triclinic C<sub>22</sub>H<sub>20</sub>CdN<sub>6</sub>O<sub>10</sub> (P-1, No. 2) by r2SCAN+rVV10 shifted to the HSE06 gap -> onset of direct absorption at 1 per μm 3.31 eV, calculated onset above band gap 0.04 eV, onset of direct absorption at 10 per μm 3.32 eV, direct absorption at 589 nm 0.00 per μm, efficiency of an ideal solar cell 0.5 μm thick by direct absorption 2.2 %